| Compound | Symmetry | Theory | Speed of sound (shear waves, polycrystal) [km s⁻¹] | Debye temperature derived from elastic moduli [K] |
|---|---|---|---|---|
| monoclinic NaLi3Sr2O4 | Cm | SevenNet-0 (machine-learned potential) | 3.361 | 468.8 |